Simulation summary

## (110)-oriented Ta2MoGa surface (P4/mmm, No. 123), t_film = 7.0 Å
HSE06 results
calculated VBM–CBM gap: 0.00 eV

## ordered In0.5Ga1.5S3 (P1, No. 1)
HSE06 results
calculated VBM–CBM gap: 2.95 eV

## Ba2Sr3Au2O8 (Fmm2, No. 42)
M06 results
calculated VBM–CBM gap: 3.67 eV

## (100)-oriented Sc2CoAl4Ge2 surface (I4/mmm, No. 139), t_film = 8.0 Å
HSE06 results
calculated VBM–CBM gap: 0.00 eV

## (010)-oriented MgBe2Se3 surface (Cc, No. 9), t_film = 17.3 Å
LDA results
calculated VBM–CBM gap: 2.59 eV

## Co5Si (P4/mmm, No. 123)
rVV10 results
calculated VBM–CBM gap: 0.00 eV

## (110)-oriented Sn3Te surface (P4/mmm, No. 123), t_film = 12.3 Å
HSE06 results
calculated VBM–CBM gap: 0.00 eV

## (001)-oriented ordered Mg0.5Zn0.5S surface (Pnma, No. 62), t_film = 13.7 Å
mBEEF results
calculated VBM–CBM gap: 3.00 eV

## BaTl2Mo2O8 (R-3m, No. 166)
HSE06 results
calculated VBM–CBM gap: 4.96 eV

## (110)-oriented Ta5Mo4 surface (I4/mmm, No. 139), t_film = 20.4 Å
r²SCAN results
calculated VBM–CBM gap: 0.00 eV

## (11-20)-oriented NaAcTe2 surface (R-3m, No. 166), t_film = 7.1 Å
PBEsol results
calculated VBM–CBM gap: 1.04 eV

## InCl3 (indium trichloride), sheet
HSEsol results
calculated VBM–CBM gap: 5.47 eV

## Ba2CuZn (P63/mmc), (10-10) surface, 7.7 Å film
HSE06 results
calculated VBM–CBM gap: 0.00 eV

## TiTa5Ni2 (P-4m2)
vdW-DF3-opt1 results
calculated VBM–CBM gap: 0.00 eV

## Zr2SSe2Te (Cm, No. 8)
r2SCAN+D3(BJ) results
remark: doubtful: the gap is so narrow that the bands may be crossed or inverted
calculated VBM–CBM gap: 0.03 eV

## Ga2AlAs2Sb (Imm2, No. 44)
r²SCAN results
calculated VBM–CBM gap: 0.82 eV